DFT results

With the study of adsorption in HSE06+D4 (starting from r²SCAN's structures), we obtain for inverse trirutile Cr<sub>2</sub>O<sub>6</sub>W(001) surface a ΔE<sub>ads</sub>(H<sub>2</sub>O) at the HSE06-D4 level of -1.47 eV, a ΔE<sub>ads</sub>(NH<sub>3</sub>) at the HSE06-D4 level of -1.53 eV and a ΔE<sub>ad</sub>(H<sub>2</sub>O) − ΔE<sub>ad</sub>(NH<sub>3</sub>) from D4-corrected HSE06 of 0.06 eV.
With r²SCAN, we obtain for CoFe<sub>4</sub>Si (space group P3m1) a formation energy of -0.20 eV atom⁻¹.
Calculations on CsF<sub>7</sub>Sb<sub>2</sub>(111) surface (space group C2/c) with r²SCAN+rVV10 yield a specific surface energy of 0.29 J/m².
With r²SCAN, we obtain for MnFe8 (space group I4/mmm) a magnetization M of 1.88 Bohr magnetons per atom.
With r²SCAN+U, we obtain for the (100) surface of β-VO(SO4) (space group Pnma) a specific surface energy of 0.59 J/m².
Calculations on the (010) surface of orthorhombic CaVO3 (space group Pnma) with r²SCAN (remark: on the CaO side of (010), nearest to Ca and O) yield a r2SCAN activation energy for H<sub>2</sub> dissociation from the gas phase of 0.045 eV, a DFT-r2SCAN reaction barrier for H<sub>2</sub> dissociation from the adsorbed molecular precursor of 0.15 eV and a TS energy for H<sub>2</sub> bond scission calculated with the r2SCAN meta-GGA of 0.05 eV.
With r²SCAN, we obtain for AlAu<sub>5</sub>Mg<sub>2</sub> (space group Pbam) a crystal density of 12.95 g/cm3, a decomposition energy (negative if stable) of 6 meV per atom, a cohesive energy of 3.48 eV atom⁻¹ and a N(E<sub>F</sub>) of 0.25 per eV per atom.
With RPBE, we obtain for MgAuSb (space group F-43m) (remark: +3.21 eV on another face) a ΔE_OOH* (RPBE) of 2.612 eV.